Computed values

formula & case & method & remark & log10 of the W(110)/SiO2 uptake rate ratio at 150 °C & log10 of the W(110)/SiO2 uptake rate ratio at 250 °C & log10 of the W(110)/SiO2 uptake rate ratio at 350 °C \\
\hline
clean (110) surface of tungsten in comparison with amorphous SiO2 bearing 4.1 OH per square nanometer & initial uptake of tetraisopropoxohafnium after the inhibitor aniline (100 Pa; a layer with a one-molecule gap in each cell wherever it stays), precursor at 10 Pa & transition-state theory on optB88-vdW//r²SCAN+rVV10 (no better than guessing on published processes) & r2SCAN+rVV10 missed its lab check on sticking probabilities; first steps on ideal surfaces, not a film's selectivity; one patch of a glass that a learned potential made; the slab has a lower form; this approach missed its lab check on selectivity; uptake on W(110) may be too high & 0.0 & 0.0 & 0.0 \\